| Formula | System | Method | Remark | ΔG⦵ at 25 °C [kJ mol⁻¹] |
|---|---|---|---|---|
| the aqueous conversion of [In(C2H7O7P2)(H2O)4]²⁺ (octahedral, singlet, ligand bound by 2 phosphoryl O, protonated at alcohol O and phosphoryl O ×3) to [In(C2H7O7P2)(H2O)5]²⁺ (octahedral, singlet, ligand bound by 1 phosphoryl O, protonated at alcohol O and phosphoryl O ×3) | balanced by liquid water; ligand, in any protonation state: 1-hydroxyethane-1,1-diphosphonate | PBE0-D3(BJ)/SMD//B3LYP-D4 with no outer waters | not checked against measurements | 5.8 |
| the aqueous conversion of [Ru(HO2)2(OH)2(H2O)2] (octahedral, triplet, ligand bound by 2 O, protonated at O ×2) to [Ru(HO2)2(OH)2(H2O)2] (octahedral, singlet, ligand bound by 2 O, protonated at O ×2) | ligand, in any protonation state: peroxide | ωB97M-V/SMD//B3LYP-D4 with 12 explicit outer waters and a learned potential's vibrations | not checked against measurements; unsure by about 10 kJ/mol | 15.0 |
| aqueous conversion of [Sb(C3H2O4)(OH)2(H2O)]⁻ (seesaw, singlet, ligand bound by 1 carboxyl O) to [Sb(C3H2O4)(OH)2]⁻ (seesaw, singlet, ligand bound by 2 carboxyl O) | balanced by liquid water; ligand, in any protonation state: malonate | ωB97M-V/SMD//B3LYP-D4 with 12 explicit outer waters and a learned potential's vibrations | not checked against measurements; unsure by about 10 kJ/mol | 8.0 |
| the aqueous conversion of [Pb(SO4)(H2O)3] (distorted seesaw, singlet, ligand bound by 1 sulfuryl O) to [Pb(SO4)(H2O)2] (trigonal pyramidal, singlet, ligand bound by 1 sulfuryl O) | balanced by liquid water; ligand, in any protonation state: sulfate | ωB97M-V/SMD//B3LYP-D4 with no outer waters | not checked against measurements | -2.3 |